First-principles data

According to r²SCAN, Sc₅CoRh₄ (P4/mmm) has a net magnetic moment of 0.0 μB/atom.
According to r²SCAN, Ba₂Pt₃RhO₁₂ (R3̄m) has a net magnetic moment of 0.3 μB/atom.
At the r2SCAN+rVV10 level, CeSbS (P4/nmm) shows a net magnetic moment of 0.0 μB/atom.
According to r²SCAN, Ba2SrCa (Cmmm) has a net magnetic moment of 0.0 μB/atom.
At the r²SCAN level, La₆InSb (P4/mmm) shows a net magnetic moment of 0.1 μB/atom.
According to r²SCAN, MnPd₃Ag₂ (Cmmm) has a net magnetic moment of 0.0 μB/atom.
According to r2SCAN+rVV10, C₁₆H₁₄CuO₆ (P2₁/c) has a net magnetic moment of 0.0 μB/atom.
At the r²SCAN level, TiCoPdGa (F4̄3m) shows a net magnetic moment of 0.0 μB/atom.
At the r²SCAN level, EuBiO₂(NO₃) (Cm) shows a net magnetic moment of 0.9 μB/atom.
According to r²SCAN, Co3In2Ge2 (C2/m) has a net magnetic moment of 0.0 μB/atom.
According to r²SCAN, Nb6MnRh (Pm-3) has a net magnetic moment of 0.0 μB/atom.
According to r2SCAN+U, La₂CoHfO₆ (P2₁/c) has a net magnetic moment of 0.0 μB/atom.
At the r²SCAN level, Ta2Mn3Ge (P63/mmc) shows a net magnetic moment of 0.0 μB/atom.
According to r²SCAN, Hf₂MnZn₆ (P3̄m1) has a net magnetic moment of 0.0 μB/atom.
According to r²SCAN, Ti3Au2In3 (P-62m) has a net magnetic moment of 0.1 μB/atom.
According to r2SCAN+U, Li₂CdNiF₆ (R3) has a net magnetic moment of 0.2 μB/atom.
According to r²SCAN, GdMgAg (P6̄2m) has a net magnetic moment of 0.0 μB/atom.
According to r²SCAN, Sr₂CuUO₆ (C2/m) has a net magnetic moment of 0.0 μB/atom.
At the r2SCAN+U level, Cs₃Mn₄P₁₂O₃₆ (Cm) shows a net magnetic moment of 0.2 μB/atom.
At the r²SCAN level, TiMnRuSb (F4̄3m) shows a net magnetic moment of 0.0 μB/atom.
At the r2SCAN+U level, RbIn₂PuBr₆ (R3) shows a net magnetic moment of 0.5 μB/atom.
At the r²SCAN level, VMnAs (Pnma) shows a net magnetic moment of 0.3 μB/atom.
According to r²SCAN, Sc6InBi (P4/mmm) has a net magnetic moment of 0.7 μB/atom.
According to r2SCAN+U, Y3VO6 (R-3) has a net magnetic moment of 0.2 μB/atom.
At the r²SCAN level, Hf2CrAl3 (P63/mmc) shows a net magnetic moment of 0.4 μB/atom.
At the r²SCAN level, Y₂Ag₂Al (Immm) shows a net magnetic moment of 0.1 μB/atom.
According to r²SCAN, CrFe₂Ru (P4/mmm) has a net magnetic moment of 0.8 μB/atom.
According to r2SCAN+rVV10, Cu₂Se₃O₆ (P1̄) has a net magnetic moment of 0.0 μB/atom.
At the r²SCAN level, Sc₂FeAuC (P4/mmm) shows a net magnetic moment of 0.0 μB/atom.
According to r2SCAN+U+rVV10, Mn(NH2SO3)2·4H2O (P21/c) has a net magnetic moment of 0.2 μB/atom.
According to r²SCAN, Fe₄Al₃Ge (P4/mmm) has a net magnetic moment of 0.0 μB/atom.
According to r2SCAN+rVV10, AgNp₂I₈ (C2/m) has a net magnetic moment of 0.6 μB/atom.